Calculated properties

With r2SCAN meta-GGA, we obtain for tetragonal LaNi4Pd8 (I4/mmm) a local magnetic moment on La of -0.06 μ_B and a local magnetic moment on Ni of 0.96 μ_B.
Calculations on Ta2VW (Fm-3m) with r2SCAN meta-GGA yield a 5d orbital population per Ta atom (occupied states) of 4.0, an occupied Ta 5d band center relative to the Fermi level of -2.17 eV, a 3d orbital population per V atom (occupied states) of 3.8, an occupied V 3d band center relative to the Fermi level of -1.61 eV, a 5d orbital population per W atom (occupied states) of 5.1 and an occupied W 5d band center relative to the Fermi level of -2.09 eV.
Calculations on tetragonal CmAsO4 (I41/a) with r2SCAN meta-GGA yield an As–O nearest-neighbor distance of 1.70 angstrom and a shortest Cm–O bond length of 2.43 angstrom.
Calculations on cubic BaCuAl (P213) with r2SCAN meta-GGA yield a barium electric field gradient (V_zz) of -4.44 ×10²¹ V/m², a η of the EFG at Ba of 0.00, a magnitude of the Ba quadrupole coupling constant of 25.3 MHz, a highest zero-field quadrupole resonance frequency of the Ba nuclei of 12.7 MHz, a copper electric field gradient (V_zz) of 6.60 ×10²¹ V/m² and a η of the EFG at Cu of 0.00.
With r2SCAN meta-GGA, we obtain for orthorhombic SmNiGa4 (Cmcm) a hyperbolic bandwidth of 0.00 eV and a mean interband ε″ (800–2500 nm) of 45.
With r2SCAN meta-GGA, we obtain for tetragonal NdNi2Ge2 (I4/mmm) a 5d orbital population per Nd atom (occupied states) of 2.3, an occupied Nd 5d band center relative to the Fermi level of -2.62 eV, a 3d orbital population per Ni atom (occupied states) of 8.9, an occupied Ni 3d band center relative to the Fermi level of -1.96 eV, a 4s orbital population per Ge atom (occupied states) of 1.4 and an occupied Ge 4s band center relative to the Fermi level of -9.16 eV.
With r2SCAN meta-GGA, we obtain for monoclinic FrAg2F7 (C2/c) an Ag–F nearest-neighbor distance of 1.90 angstrom and a Fr–F nearest-neighbor distance of 3.06 angstrom.
With r2SCAN meta-GGA, we obtain for monoclinic Ag2Mo2O5(SeO3)2 (C2/c) an E(VB) − E(VB−1) of 0.00 eV.
Calculations on rhombohedral Na2CaHgF6 (R3) with r2SCAN meta-GGA yield an avg. Bader vol. (Na) of 8.1 Å^3, an avg. Bader vol. (Ca) of 12.0 Å^3, an avg. Bader vol. (Hg) of 19.1 Å^3 and an avg. Bader vol. (F) of 16.4 Å^3.
Calculations on orthorhombic Ta4W3Ru (Pmmm) with r2SCAN meta-GGA yield a partial DOS of Ta 5d states at E_F per eV and Ta atom of 0.25, a partial DOS of W 5d states at E_F per eV and W atom of 0.43 and a partial DOS of Ru 4d states at E_F per eV and Ru atom of 0.28.
With r2SCAN meta-GGA, we obtain for Ca2AgAl (P21/m) a real permittivity ε′ at 633 nm of -10 and an ε_2 at 633 nm of 9.6.
Calculations on orthorhombic Hf4AgAuN2 (Amm2) with r2SCAN meta-GGA yield an ε_2^inter(3 eV) of 10 and an ε_2^inter(5 eV) of 6.6.
With r2SCAN meta-GGA, we obtain for hexagonal LaY3 (P63/mmc) a minimum Y–Y interatomic distance of 3.63 angstrom and a La–Y nearest-neighbor distance of 3.68 angstrom.
With r2SCAN meta-GGA, we obtain for trigonal Ca3Au4In2Ga2 (P-3m1) a 5d orbital population per Au atom (occupied states) of 9.7, an occupied Au 5d band center relative to the Fermi level of -4.84 eV, a 5s orbital population per In atom (occupied states) of 1.4, an occupied In 5s band center relative to the Fermi level of -5.27 eV, a 5p orbital population per In atom (occupied states) of 2.2 and an occupied In 5p band center relative to the Fermi level of -2.98 eV.
With r2SCAN meta-GGA, we obtain for tetragonal CaCu2S2 (I41/amd) a modulus of rigidity of 20.9 GPa, a modulus of elasticity in tension of 55.2 GPa, a Poisson's ratio (μ) of 0.32, a theoretical density of 3.90 g cm⁻³, a modulus of hydrostatic compression of 47.3 GPa and an A_U of 0.75.
Calculations on the 119Sn Mössbauer resonance in tetragonal InSn2Se4 (I-42d) with r2SCAN+rVV10 yield a Sn isomer shift relative to CaSnO3 or SnO2 of 3.17 mm/s, a Mössbauer quadrupole splitting of tin of -0.20 mm/s, a tin electric field gradient (V_zz) of 2.10 ×10²¹ V/m² and a η of the EFG at Sn of 0.95.
Calculations on KSn2(PO4)3 (R-3) with r2SCAN meta-GGA yield an elastic constant C15 of 1.8 GPa.
Calculations on tetragonal Sr2Au4GaSi3 (P-4m2) with r2SCAN meta-GGA yield a 3p orbital population per Si atom (occupied states) of 3.3 and an occupied Si 3p band center relative to the Fermi level of -3.35 eV.
With r2SCAN meta-GGA, we obtain for rhombohedral SrMg2Ag9 (R-3m) a lightness (L*) of 94, a color coordinate a* of 0.00, a b* of 4 and a colour coordinate C* (CIELAB) of 4.
Calculations on Cs2CeNi3S6 (Fmmm) with r2SCAN+rVV10 yield a Ni–S nearest-neighbor distance of 2.20 angstrom, a Ce–S nearest-neighbor distance of 2.74 angstrom and a Cs–S nearest-neighbor distance of 3.41 angstrom.
Calculations on BaPtSi (P213) with r2SCAN meta-GGA yield a real permittivity ε′ at 633 nm of 6.6 and an ε_2 at 633 nm of 14.
Calculations on trigonal PdAuSn2 (P-3m1) with r2SCAN meta-GGA yield a hyperbolic bandwidth of 0.00 eV and a mean interband ε″ (800–2500 nm) of 35.
With r2SCAN+rVV10, we obtain for monoclinic C12H12O2 (P21/c) an avg. Bader vol. (C) of 9.9 Å^3, an avg. Bader vol. (H) of 6.1 Å^3 and an avg. Bader vol. (O) of 13.6 Å^3.
Calculations on monoclinic Sb3O4F (P2/c) with HSE06 hybrid DFT yield a calculated band gap E_g of 3.72 eV.